Calculated properties

r2SCAN+D3(BJ) gives F₆KRbZn₂ (space group Fm-3m) a mixing enthalpy with respect to Pm-3m KZnF₃ and Pm-3m RbZnF₃ of 2.089 meV/atom.